Computed values

formula, symmetry, system, method, remark, result
HgMg3SeTe3, P3m1, -, PET-OMat-S (machine-learned potential), -, mean atomic volume 33.1 A^3/atom
MgZrPbO5, P-1, -, DFT-PBEsol, doubtful, hole effective mass (harmonic mean over directions) 2.407 m0
InCu₂Rh, P4/mmm, "+2.4% strain along [001], no Poisson relaxation", DFT-HSE06, -, mean density of states in a window of roughly ±0.2 eV centred on EF 0.186 states/eV per atom; ⟨vF⟩ 7.945 10⁵ m/s; strain energy Es 4.631 meV atom⁻¹; longitudinal stress in uniaxial tension (+) or compression (−) 4.375 GPa
AlKRbF₅, Pmmm, -, DFT-HSE06, -, calculated minimum direct band gap 8.521 eV
HfTi2Ir9, P-3m1, -, vdW-DF-C09, -, mean atomic volume 14.5 A^3/atom
Pb₂BaO₃, C2/c, -, DD-RSH-CAM, -, calculated VBM–CBM gap 3.17 eV
Li3TaSe3S, Cm, -, DFT-PBEsol, -, E_form -1.01 eV per atom
Cd2HgZn2Te5, R3m, -, PET-OMAD-S+D3(BJ) (machine-learned potential), -, E_form -0.22 eV per atom
Al₃Ga₂O₈, C2/m, +2% biaxial (010) strain at constant perpendicular cell length, DFT-r2SCAN, -, mean nearest-neighbour (NN) spacing 1.874 angstrom; minimum first-shell distance around Al 1.880 angstrom; maximum distance from Al to its first-shell neighbors 1.977 angstrom
Ba3Al2MoO9, P-3m1, at 4 GPa, B3LYP+SOC, -, lowest zone-center optical phonon frequency (negative if imaginary) 33.32 cm^-1
NaLiCdO2, P3m1, -, DFT-r2SCAN, -, a-axis lattice constant 3.383 angstrom; c-axis lattice parameter 6.235 angstrom; density 4.686 g/cm^3; mean nearest-neighbour (NN) spacing 2.141 angstrom; minimum first-shell distance around O 1.956 angstrom; maximum distance from O to its first-shell neighbors 2.399 angstrom
CuRu₂Hf₃, P4/mmm, -, r2SCAN+rVV10, -, mean density of states in a window of roughly ±0.2 eV centred on EF 0.485 states/eV per atom
HgCdBe₂Te₄, I4̄, -, DFT-r2SCAN, -, mean atomic volume 28.2 A^3/atom
HgPb₂CdS₃Se, Pm, -, DFT-r2SCAN, doubtful, hole effective mass (harmonic mean over directions) 0.808 m0
ordered InTe₀.₅Se₀.₅, Cm, "+3% strain along [010], no Poisson relaxation", HISS+SOC, -, calculated VBM–CBM gap 1.12 eV
Ir₃Ta, P6₃/mmc, -, DFT-r2SCAN, without LO-TO splitting, maximum zone-center phonon frequency (no LO-TO splitting) 211 cm^-1